DFT results

Q: What does transition-state theory on r²SCAN+rVV10 give for an isolated Zr adatom on the fully condensed, siloxane-capped α-quartz SiO2(0001) surface (remark: this method missed its lab check on barriers; the search for paths was incomplete; only a scale, as the barrier is under 3 kT)?
A: The adatom hop rate per path along the second-easiest diffusion direction at 400 °C is 2.1e+11 s⁻¹.

Q: What does PBEsol ΔSCF on HSE06 geometries give for a Si atom (bonded to 1 H at 1.48 Å and 3 Si at 2.33 to 2.34 Å; bonded to the added H; 1.9 Å into the Si from the interface) at P on Si's site with added H (charge 0; 3.2 Å into the Si from the interface) in a stack of SiO2/Si(001) interface (remark: atoms' shifts narrowly missed their lab check; one small model of the interface; the frozen core made Si's shifts 12% too large in test molecules)?
A: The XPS binding-energy shift of Si 2p from the same atom's defect-free value is -0.25 eV, the Si 2p chemical shift due to initial-state effects, relative to the same atom in the defect-free system is -0.37 eV and the screening part of the defect-induced Si 2p core-level shift (same atom, with vs. without the defect) is 0.12 eV.

Q: What does a collision-limit estimate on r²SCAN-D4//PBE0-D3(BJ) give for the gas-phase reaction Hf(iPr)(OMe)3 → Hf(OMe)3 + iPr (remark: not checked against measurements)?
A: The log10 of an upper bound on the high-pressure rate constant in s⁻¹ at 200 °C is -7.8, the log10 of an upper bound on the high-pressure rate constant in s⁻¹ at 300 °C is -2.9 and the log10 of an upper bound on the high-pressure rate constant in s⁻¹ at 400 °C is 0.6.

Task: estimate the LDA on r²SCAN+rVV10 geometries result for a free-standing (001) slab of polar orthorhombic (Pca21) ZrO2 with 6 cation layers (bulk P ∥ c, 2 H2O/face taken up in a 27 Å² cell, P+ and P− faces as cut) (remark: the same calculation in r2SCAN+rVV10 missed its lab check; the film left that phase as it relaxed, and what it became depends on the search; rough, as the bare film leaves this phase).
Answer: adsorption energy per H2O relative to the bare film (negative if favorable) -1.912 eV

Task: estimate the optB86b-vdW result for a bilayer of BiTeI (Te-Bi-I from the bottom) midway between AbC AbC and AbC BcA stacking (atomic planes listed from the bottom, A/B/C for anions and a/b/c for cations) (remark: not checked against measurements).
Answer: out-of-plane potential difference (top minus bottom, in vacuum) -769.5 mV

Task: estimate the r²SCAN+rVV10 result for the reaction 1/2 Cl2(g) → Cl(surface) on 4H-SiC(11-20) with 18.6 Cl per nm² adsorbed onto the initially bare surface (1.07 nm² slab cell) (remark: this method missed its lab check on metals; a rebuilt layer, which a real surface needn't reach).
Answer: mean differential reaction energy over the range from zero to this coverage -1.58 eV and average reaction energy from 14.9 per nm² to this coverage -0.18 eV

Task: estimate the PBEsol ΔSCF on r²SCAN+rVV10 geometries result for an N atom (bonded to 2 H and C, and to Al of the surface; donating an H bond to O) of intact adsorbed (3-aminopropyl)triethoxysilane on amorphous Al2O3 with 7.2 OH per nm² (coverage 0.45 per nm²) (remark: not checked against measurements; one small patch, and a learned potential made the glass; the surface is metastable, as it has a lower form).
Answer: core-level N 1s binding-energy shift (relative to N bonded to 2 H and C in gaseous APTES) 0.59 eV

Q: What does r²SCAN molecular dynamics give for the recoil ejection of SiF3 from the surface of hydrogen-terminated silicon (110) surface (one H per topmost atom) after uptake of 4.8 HF per square nanometer (SiF3 with 1 Si-Si bond to the surface given 5.905 eV of translational energy straight out along the normal, its Si starting 1.43 Å under the highest atom, single run in a 1.25 nm² cell at 0 K)?
A: The ΔPE at 14.8 fs is 0.54 eV, the ΔPE at 29.8 fs is 1.33 eV, the ΔPE at 46.3 fs is 2.13 eV, the ΔPE at 65.8 fs is 2.90 eV, the ΔPE at 91.3 fs is 3.80 eV and the ΔPE at 125.8 fs is 4.70 eV.